## Te [Pm-3m], at 1.5 GPa
PBEsol results
remark: doubtful
electron-phonon mass enhancement parameter λ: 0.902
mean free path of electrons at 300 K: 6.145 nm

## Cl₄Pb [C2/c], at 4.5 GPa
MACE-MPA-0+D3(BJ) (machine-learned potential) results
remark: without LO-TO splitting
ω_max(Γ): 323 cm⁻¹

## AuPdPtZr [Pmmm]
PBEsol results
formation energy per atom: -0.65 eV atom⁻¹

## Ni₂SiSr [R-3m]
HSE12 results
lowest ω_opt(Γ) (< 0 if imaginary): 77.60 cm⁻¹